First-principles data

According to PET-OMAD-S (machine-learned potential), Sr2LuWO6 (C2/m) (+6.75% shear strain between [100] and [010]) has an E(ε) − E(0) of 6.181 meV/atom and a shear stress of 2.553 GPa. According to MACE-MPA-0 (machine-learned potential), BaTiO3 (barium metatitanate) (Amm2) (+4.5% shear strain between [010] and [001]) has an E(ε) − E(0) of 1.463 meV/atom and a shear stress of 0.773 GPa.